BaSr2V2O8 (R3m) by r2SCAN (remark: doubtful: the cell and its end members may not have kept one structure) → excess enthalpy over a mechanical mixture of R-3m Ba₃V₂O₈ and R-3m Sr₃V₂O₈ 18.47 meV atom⁻¹